sodium thallium nickel fluoride NaTlNiF6 in P-31c; r2SCAN+U; effective density of states in the valence band at room temperature: 2.3e+21 per cm³; separation of the two highest valence bands in the VBM spin channel: 0.00 eV; energy spacing ΔE between the α- and β-spin valence-band tops: 0.15 eV